When monoclinic Cs₂Li₂HfO₄ (space group C2/m, monoclinic) (temperature: 300) is calculated with r2SCAN, the lattice thermal conductivity along c at 300 K by the Boltzmann equation in r2SCAN is 0.69 W/(m K).